{"compound": "Ag3NbSe4", "space_group": "P-42m", "method": "PBE", "remark": "doubtful: it includes the strain energy of another functional's geometry", "energy relative to the P-43m order [meV/atom]": 97.53}
{"compound": "BaSrO2", "space_group": "R-3m", "system": "shear strain of +0.75% between the [0001] and [11-20] directions", "method": "LDA", "static permittivity": 30}